[PBE+D3(BJ)] Pt3SSe3Te2 (space group P3m1, no. 156), (0001) in-plane biaxial strain of +1.5%: lattice strain perpendicular to the (0001) planes = -2.025 %
[PBEsol] Mg6ZnSn (space group P4/mmm, no. 123): mean density of states in a window of roughly ±0.2 eV centred on E_F = 0.418 states/eV per atom